HSE06, corrected for spin-orbit coupling run on tetragonal CsAuCl3 perovskite in I4/mmm finished: formation energy from the elements = -1.14 eV/atom
revPBE run on scandium aluminate perovskite in Pnma, no. 62 finished: formation energy from the elements = -3.05 eV/atom